Ir (No. 225), tensile axis [100], superimposed isotropic tension held at 2 GPa, remaining stresses relaxed, with the hydrostatically expanded crystal as the stress and strain reference by r2SCAN meta-GGA (remark: past the first instability in r2SCAN) -> min. Ir-Ir distance at max. stress (neighbors defined at zero strain) 2.6 Å, longest Ir–Ir bond length at peak stress (bonds as defined in the unstrained crystal) 2.99 Å